C4H20B4F2N2O6 (space group P-1), at p = 3 GPa by HISS+SOC -> calculated E_gap 5.73 eV
BaCoGa6 (space group P4/mmm) by r²SCAN -> unit cell dimension a 4.314 angstrom, c-axis lattice parameter 8.209 angstrom, ρ_calc 6.681 g cm⁻³, average nearest-neighbour interatomic distance 2.628 angstrom, distance from cobalt to the closest atom in its first coordination shell 2.505 angstrom, largest Co–ligand distance in the first coordination shell 2.505 angstrom
C18H10Cl2N2O4 (space group P21/c) by r²SCAN+D3(BJ) -> formation energy from the elements -0.22 eV per atom
NaSbTe2 (space group C2/c) by MACE-MPA-0 (machine-learned potential) -> softest optical mode frequency at q = 0 (negative if unstable) 27.61 cm-1
Sr4GaSi3 (space group Pmm2) by r²SCAN -> calculated E_gap 0.00 eV
Ru3Al2Si (space group Cmmm), +4.5% biaxial strain in (100), no Poisson relaxation by PBEsol -> calculated E_gap 0.00 eV
UPd2Al3 (space group P6/mmm) by MS0 (remark: not the ground state) -> net magnetic moment μ 0.37 μ_B/atom
KNp2Te6 (space group Immm), +3% biaxial strain in (001), no Poisson relaxation by r²SCAN -> net magnetic moment μ 0.78 μ_B/atom
Ti3Ir4 (space group I4/mmm) by PET-OMat-S (machine-learned potential) -> softest optical mode frequency at q = 0 (negative if unstable) 31.79 cm-1
RhCo6Pt (space group P-6m2) by PBEsol -> shear sound speed (polycrystalline) 3.022 km s⁻¹, Debye temperature Θ_D from the average sound velocity 445.5 K
CsZn2I5 (space group C2) by r²SCAN -> mean bond length between the Zn site and its 4 nearest neighbours 2.622 angstrom
C30H20 (space group P-1) by HSE06+D3 -> calculated E_gap 2.15 eV
LiNbPt2 (space group P4/mmm) by MACE-MPA-0 (machine-learned potential) -> average volume per atom 14.8 Å^3/atom
BaSe (space group P63/mmc) by r²SCANh -> calculated direct gap E_g,dir 2.899 eV [measured: BaSe (phase not stated): smallest direct gap = 3.66 eV (2 K, at X)]
H4CoO2F2 (space group C2/m) by PBE0-1/3 -> maximum atom-resolved spin moment 2.786 μ_B
PdPt5Ge3 (space group Amm2) by MACE-MPA-0 (machine-learned potential) -> formation energy from the elements -0.40 eV per atom
Rb2CaMgSb2 (space group P-4m2) by PET-OMat-S+D3(BJ) (machine-learned potential) -> Hill-averaged shear modulus G_H 11.51 GPa, E_Hill 29.31 GPa, second-order elastic constant C11 42.28 GPa, second-order elastic constant C12 9.79 GPa, second-order elastic constant C13 13.94 GPa, second-order elastic constant C33 34.75 GPa
CoGeO3 (cobalt metagermanate) (space group R32) by HSE06 -> formation energy from the elements -1.62 eV per atom
InAl3N3Sb (space group Cm) by optB88-vdW (remark: doubtful: it includes the strain energy of another functional's geometry) -> formation energy from the elements -0.89 eV per atom
MgGdPd4In2 (space group R-3m) by MACE-MPA-0 (machine-learned potential) -> compression modulus 97 GPa
MgAg2SiS2TeSe (space group Cc) by PBEsol -> median optical transition energy E_med 3.348 eV
HSbSe2 (space group C2/m) by r²SCAN+D3(BJ) -> optical absorption threshold at 10 per micron 2.163 eV, R at 589 nm 37.29 %, RI at 589 nm 4.090, extinction coefficient at 589 nm 0.422, RI at 193 nm 0.923, extinction coefficient at 193 nm 1.868
U2Ni3Al (space group P63/mmc) by SevenNet-0 (machine-learned potential) -> softest optical mode frequency at q = 0 (negative if unstable) -57.75 cm-1
K4Li2AlGaP4 (space group I222), at p = 4 GPa by r²SCAN (remark: doubtful) -> harmonic mean of the directional hole effective masses 0.965 m_e